We ran PET-OMAD-S (machine-learned potential) on Cd7S2Se3Te2 (space group R3m) and found that its lowest ω_opt(Γ) (< 0 if imaginary) is 16.08 cm-1.